r2SCAN run on Li2AgSn (Fm-3m) finished: 450 nm reflectance = 73 %, 550 nm reflectance = 47 %, 633 nm reflectance = 50 %, 650 nm reflectance = 52 %
r2SCAN+rVV10 run on Rb2HgO (Cm, #8) finished: V/N = 31.3 Å3/atom